First-principles data

compound  space group  case  measured  method  mean electron mass [m_e]
tetragonal AlBN₂  P4̄m2, no. 115  +1% biaxial strain in the (110) plane  -  r²SCAN  0.40
cubic ordered In₀.₂₅Al₀.₇₅As  P4̄3m, no. 215  -  -  r²SCAN  4.72
cubic boron phosphide  -  at 3 GPa  BP (zincblende, F-43m) at ambient pressure: electron mass 0.67 m_e (300 K)  GFN1-xTB (tight binding)  0.52
wurtzite aluminum nitride  P6₃mc, no. 186  -2.25% biaxial strain in the (0001) plane, other dimensions held  -  AM05  0.31
Al2AsSb  P-4m2  -  -  revPBE  0.15
delafossite copper aluminum oxide  R3̄m, no. 166  +0.75% uniaxial strain along [11-20]  -  GGA-PBEsol  0.68
GeSiC2  R3m  +2.4% biaxial strain in the (0001) plane  -  GGA-PBE  0.34
B3 aluminum arsenide  -  +2% biaxial strain in the (111) plane, other dimensions held  unstrained AlAs (F-43m): electron mass 0.71 m_e (low temperature)  GGA-PBEsol  0.32
NaNCO  R3m  -  -  LDA  0.61
rhombohedral Sr₂PBr  R3̄m, no. 166  -  -  GGA-PBEsol  0.43
YPS4  I-4  -  -  GGA-PBEsol  1.39
tetragonal Ba₂ZnN₂  I4/mmm, no. 139  -  -  PBE+SOC  0.81